Crystal; Symmetry; Case; Functional; Remark; Result
polar o-Hf0.25Zr0.75O2 with 6.25% of the cations replaced by Ti; -; stress-free, one Zr23Hf7Ti2O64 SQS, monodomain, 1 = long axis, 3 = polarization direction with fluorite as the nonpolar reference; r²SCAN; not checked against measurements; "piezoelectric coefficient d33 -2.6 pm/V; piezoelectric coefficient d31 -9.7 pm/V; piezoelectric coefficient d32 -3.2 pm/V; piezoelectric coefficient d15 -7.9 pm/V; piezoelectric coefficient d24 7.1 pm/V; d33,f with in-plane substrate clamping, along c -5.34 pm/V"
SiO2(101)-supported Rh_2 (α-cristobalite phase, 2.4 –OSiMe3 and 2.4 –OH per nm² of surface); -; lowest-lying isomer found, unreacted with the support; HSE06+D3(BJ)//r²SCAN+rVV10; "the same calculation in r2SCAN+rVV10 missed its lab check; an atom lies within the surface; may include a change of the surface itself; rests on an intact structure that is metastable against reacting with the surface"; "energy gain per atom on clustering of isolated adatoms (positive if clustering is favourable) 0.45 eV; reaction energy for cluster(N) → cluster(N−1) + isolated adatom, all adsorbed 0.89 eV"
Br-covered Si(001)-2×1; -; neutral Ga atom on Si's site, 2.36 nm² cell; r²SCAN+rVV10; this method missed its lab check; "E_seg, 9th → 1st (outermost) layer (negative if favorable) -0.21 eV; segregation energy from the ninth to the second atomic layer, negative if favourable 0.00 eV; energy of the atom in the third layer between the dimer rows relative to the ninth layer -0.14 eV; E(layer 3, under a dimer row) − E(layer 9) 0.11 eV; energy change on moving the atom from the ninth to the fourth layer, between dimer rows -0.10 eV; E_seg, 9th → 4th layer, under a dimer row (negative if favorable) 0.09 eV"
CF precursor or reactant on an unpassivated cubic TaN (100) surface, distorted; -; molecularly adsorbed at 0.65 per nm²; r²SCAN+rVV10; "distant slab atoms move, so it may depend on the cell's size; the thin slab distorts; the surface is metastable, as it has a lower form; at best metastable, as a reacted form is lower in r2SCAN+rVV10"; "total Bader charge summed over the adsorbate atoms, net of nuclear charge -0.51 e; work function change upon adsorption 0.28 eV; modulus of the adsorbate's Hirshfeld-projected spin magnetic moment 0.00 μB"
monolayer MoTe2 with an adsorbed Al_4 cluster; -; lowest-lying isomer found, unreacted with the support; rev-vdW-DF2; the same calculation in r2SCAN+rVV10 missed its lab check; "energy gain per atom on clustering of isolated adatoms (positive if clustering is favourable) 0.69 eV; reaction energy for cluster(N) → cluster(N−1) + isolated adatom, all adsorbed 1.51 eV; formation energy per atom with respect to bulk metal 1.33 eV; binding energy per atom relative to free atoms (positive = bound) 2.02 eV; fragmentation energy into adsorbed clusters of 2 and 2 atoms 1.86 eV"
amorphous In-Zn-O with In:Zn = 2:1; -; "Zn atom (bonded to 5 O; 2.93 Å from the defect) at interstitial H (charge +1; as a hydroxyl; nearest metals Zn at 2.4 Å, In at 2.5 Å, In at 2.6 Å, In at 2.7 Å and Zn at 2.8 Å)"; r²SCAN; "such values missed their lab check; a learned potential made the glass"; "⁶⁷Zn C_Q -10.7 MHz; η_Q 0.68"
O_i defect in amorphous In-Ga-Zn oxide, cation ratio In:Ga:Zn = 1:2:1; -; at a site where it rests at charge 0 as a peroxide ion, with O bonded to Ga at 1.93 Å, Zn at 1.99 Å, and O bonded to Ga at 1.84 Å, Fermi level at the conduction band minimum, against ½O2; HSE06 (relaxed in HSE06); "a learned potential made the glass; not checked against measurements, and a related check on crystals missed; one site in one model"; "E_f (q = 0) 0.82 eV; E_f (q = -1) -0.02 eV; E_f (q = -2) -1.56 eV"
dissociation of adsorbed cyclo[C(CH3)N(CH3)SiHN(CH3)] into cyclo[C(CH3)N(CH3)SiN(CH3)]* and H* on Ni(111); -; -; r²SCAN+rVV10//rev-vdW-DF2; "the same calculation in rev-vdW-DF2 missed its lab check; the barrier may be far too high, as the top wasn't joined to the reactant; no saddle, as the path falls straight to the products"; energy barrier of the proposed pathway from the adsorbed reactant 0.30 eV
A-La2O3; -; germanium-on-lanthanum substitution (Ge_La), total magnetic moment 0 μB for q = -1 and 1 μB for q = -2; r²SCAN; "one charge is never the lowest (negative U); the host also self-traps holes; such energies were too low in their lab check"; E_em for hole capture at q = -2 (vertical, if radiative) 2.19 eV
aqueous oxidation of the Si-Si bond of SiH(SiH3)(OH)-SiH3 (a silicon cluster model) by peracetic acid with HF; -; 3 additional explicit water molecules, 1 M preassociated etchant, stepwise oxidation; r²SCAN-D4/SMD//B3LYP-D4; this method missed its lab check; "Gibbs free energy barrier at 25 °C (largest rise from the reactants or any preceding minimum) 52.6 kJ/mol; log10 of the pseudo-first-order Eyring rate constant per bond in s⁻¹ at 25 °C and 1 mol/L preassociated etchant 3.6"
surface-bound SiIN(C(CH3)(NCH(CH3)2))(CH(CH3)2) splitting into surface-bound iPr-amd and SiI on NiSi(010) with Ni/Si termination (axes b < a < c); -; iPr-amd: N,N'-diisopropylacetamidinate; optB88-vdW//rev-vdW-DF2; not checked against measurements; energy of reaction with all species adsorbed separately -0.75 eV
gas-phase reaction Ru(C2H5)Cp(CO)2 + SiH3NHSiH3 → Ru(N(SiH3)2)Cp(CO)2 + C2H6; -; "second reactant: a molecular model of an imide bridge; surface modeled: silicon nitride"; PW6B95-D3(BJ)//ωB97X-D3(BJ); not checked against measurements; enthalpy of reaction at 298 K -20.8 kJ/mol
β-Ga2O3; C2/m; beryllium–magnesium complex (Be_Ga–Mg_Ga), charge -1, spin 1/2, on the Ga site with 4 O at a mean 1.84 Å and the Ga site with 6 O at a mean 2.00 Å, about C1 symmetry, nucleus: Ga with 4 O at 1.83 to 1.86 Å, 3.53 Å from the atom with the most spin; HSE; -; "C_Q(⁶⁹Ga) -18.3 MHz; quadrupolar asymmetry parameter η_Q 0.58; net spin within the atom's Voronoi cell -0.001 electrons; net s-electron spin within the atom's projector augmented-wave sphere -0.001 electrons; p-projected spin magnetization within the atom's PAW sphere -0.001 electrons; d-orbital spin population in the atom's PAW sphere 0.001 electrons"
amorphous In-Zn oxide (In:Zn = 1:5); -; "O atom (of a hydroxyl; neighbours Zn at 1.99 Å (which has 4 O), Zn at 2.15 Å (4 O), Zn at 2.18 Å (5 O); H at 0.997 Å; 1.0 Å from the defect) at interstitial H (charge +1; as a hydroxyl; nearest metals Zn at 2.2 Å, Zn at 2.4 Å, Zn at 2.6 Å, Zn at 2.7 Å and In at 2.8 Å)"; r²SCAN ΔSCF; "a learned potential made the glass; without the cell's charged background, about 0.2 eV higher per unit of positive charge"; O 1s core-level binding energy shift relative to the O average in the defect-free film 1.32 eV
β-Si3N4(0001) surface with 6.0 F atoms and 6.0 NH groups per nm²; -; etch step (*N)2(*NH)SiF + HF(g) → (*N)(*NH)SiF2 + *NH (HF breaking the Si-N back bond (to *N)), 1.50 nm² surface cell; HSE06-D3(BJ)//r²SCAN+rVV10 with a ωB97M-V cluster correction; r2SCAN+rVV10 missed its lab check on barriers; "energy barrier from the adsorbed reactants to the transition state 1.20 eV; transition state energy E_TS referenced to the free reactants 1.04 eV"
hydroxylated bixbyite In2O3(111), with 3.4 bridging OH per nm²; -; reaction O-H* + SnMe(NMe2)3 → O-SnMe(NMe2)2* + HNMe2 (first ligand exchange), 1.78 nm² cell; transition-state theory on r²SCAN+rVV10; "this method missed its lab check on barriers; a barrierless path may exist; the products lie above the transition state; the saddle may be that of another motion"; "lg(k/s⁻¹), intermediate → TS, at 100 °C 11.1; lg(k/s⁻¹), intermediate → TS, at 200 °C 11.4; lg(k/s⁻¹), intermediate → TS, at 300 °C 11.7; lg(k/s⁻¹), intermediate → TS, at 400 °C 11.8"
3R-MoS2; R3m; Ca on Mo's site, in the growth that favours it most, with chemical potentials relative to the elements of -4.95 eV for Ca and -2.97 eV for Mo; r²SCAN+rVV10 with HSE06 band edges; not checked against measurements; "formation energy at the VBM for charge state 0 5.04 eV; formation energy at the VBM for charge state -1 5.25 eV; formation energy at the VBM for charge state -2 5.98 eV; formation energy ΔE_f with the Fermi level at the center of the bandgap 4.54 eV"
WSi2(110)/wz-Al0.86Sc0.14N(0001)/WSi2(110) stack in short circuit; -; 8 cation planes thick, ordered alloy with zigzag chains of the rarer cation, tetragonal WSi2 strained to fit the film, abrupt single-domain model, planes counted from the interface that the polarization points away from; r²SCAN+rVV10; "not checked against measurements; the electrode is strained by up to 7.7%; an electrode reconstructed"; "out-of-plane polar displacement of cations relative to anions in cation layer 1 0.54 Å; out-of-plane polar displacement of cations relative to anions in cation layer 2 0.57 Å; out-of-plane polar displacement of cations relative to anions in cation layer 3 0.57 Å; out-of-plane polar displacement of cations relative to anions in cation layer 4 0.57 Å; out-of-plane polar displacement of cations relative to anions in cation layer 5 0.57 Å; out-of-plane polar displacement of cations relative to anions in cation layer 6 0.57 Å"
(01-12) InF3 surface; -; "ligand transfer F* + SiCl4 → Cl* + SiFCl3, which hands Cl to a top In atom (originally bonded to 6 F; already with 2 Cl in place of as many F), 1.17 nm² surface cell"; r²SCAN+rVV10; not checked against measurements; initial-state adsorption energy E_ads (negative values indicate binding) -0.48 eV
a-In–Ga–Zn–O with cation ratio In:Ga:Zn = 5:1:3; -; In atom (bonded to 5 O at 2.07 to 2.29 Å) (the higher in coupling of 2 such), quenched structure 6, no defects; HSE06 on r²SCAN geometries; "such values missed their lab check, which had only other elements; a learned potential made the glass"; ¹¹⁵In NMR quadrupolar coupling parameter C_Q 208 MHz
glassy SiO_x at x = 1.5 (Si44O66 structural model); -; one N2 molecule, lowest-energy solute site in one amorphous cell, centred 3 Å from the nearest atom of the solute-free host, minimum solute–host separation r(N–O) = 2.96 Å; rev-vdW-DF2 on r²SCAN+rVV10 geometries; "not checked against measurements; the glass is a bond-switching model; a lower site may be missing"; incorporation energy E_inc (free-gas reference, negative means bound) -0.24 eV
Pd on Ta's site in amorphous TaB2; -; mean over sites; PBEsol on r²SCAN geometries; "not checked against measurements; a learned potential made the glass"; substitution energy relative to bulk Pd and bulk Ta 1.74 eV
short-circuited CoSi2(001)/Hf0.5Zr0.5O2(001)/CoSi2(001) capacitor with a ferroelectric Pca2_1 film and Si-terminated electrodes; -; 8 cation planes thick, ordered alloy, fluorite-type CoSi2 strained to fit the film, abrupt single-domain model, polarization counted from cubic fluorite, with 1 O added for each outermost cation at its top interface; PBEsol with a finer k-mesh on r²SCAN+rVV10 geometries; "not checked against measurements; the electrode is strained by up to 5.1%; an electrode reconstructed"; up-polarity energy with respect to down polarity -0.11 J/m2
pristine GaN(10-10); -; ordered monolayer of the amine C8H19N (R-NH2 → RNH2*, R = octyl), coverage 2.43 molecules nm⁻², 2 per surface cell; optB88-vdW on rev-vdW-DF2 geometries; "not checked against measurements; protons moved, so the layer isn't quite the equation's product"; grafting energy per molecule from the vapour onto the ungrafted surface (favourable when negative) -2.73 eV
Si dangling bond (backed by three C) with P in place of the Si near the interface of nitrided SiO2 on the polar faces of 4H-SiC; -; 0.7 Å into 4H-SiC from interface 1, Si face (0001) of 4H-SiC against nitrided SiO2; TASK; "one site in one model; shallow levels aren't counted"; "stable charge state in the p-type limit (E_F at the top of the 4H-SiC valence band) 1 e; lowest-formation-energy charge state at the 4H-SiC conduction band minimum 0.00 e"
HfZrO4; P-1; selenium-on-oxygen substitution (Se_O), at the 2i position of the ordered alloy, a site surrounded by 1 Hf, 2 Zr and 1 O atoms at 2.20 Å on average; DD-RSH-CAM; -; "ε(4+/2+) − E_v 2.38 eV; E_c − ε(4+/2+) 4.14 eV; ε(2+/0) − E_v 3.02 eV; E_c − ε(2+/0) 3.50 eV"
ferroelectric LiTaO3; -; silver-on-lithium substitution (Ag_Li); DD-RSH-CAM; a further charge may be stable; "upper limit of the stable charge-state range 4 e; lowest charge state that is stable 0.00 e"
Pd2Al3; P-3m1; freestanding nanowire (growth direction [2-1-10], diameter 0.58 nm), 7 atoms per unit cell, composition Al4Pd3; RPBE on rescaled r²SCAN geometries; -; DOS at E_F 0.605 states/(eV atom)
ZrSiO4; I41/amd; strontium-on-zirconium substitution (Sr_Zr); r²SCAN with HSE06 band edges + a polaron self-interaction correction; "a charge may not be stable; such peaks were too low in GaN"; luminescence peak if a centre of charge -1 captures an electron radiatively 4.00 eV
loss of one O atom from adsorbed HCHO to the Mo(110) surface, leaving CH2* and O*, at a CH2CHCHCH2 precoverage of 1.8 per nm²; -; surface cell area 1.12 nm²; RPBE//rev-vdW-DF2; the layer has a lower arrangement that the search missed; "forward barrier E_a,fwd, referenced to the adsorbed reactant 0.49 eV; E_a of the reverse step, with the products adsorbed apart as the reference 1.98 eV; ΔΔE_TS (covered − clean, each vs. gas phase) 0.05 eV"
Si(111) surface with each topmost Si atom capped by one CH3; -; F atom (bonded to C of the surface) of reacted F2 (split into CH3F (with CH3 from the slab, with no bond to the surface) and F (on Si)), coverage = 0.87/nm2; HSE06 ΔSCF on r²SCAN+rVV10 geometries; other products may be lower; binding energy E_b of the fluorine 1s level with respect to the vacuum level of the surface without adsorbates (calibrated to one measured line) 691.13 eV
SnS-type SnSiSSe monolayer with an upper Si–Se sublayer and a lower Sn–S sublayer; -; undisplaced configuration, lattice relaxed independently; r²SCAN+rVV10; "not checked against measurements; the gap closes away from the polar form, so it's sensitive to the k-mesh"; E − E_polar 178.56 meV per 4-atom cell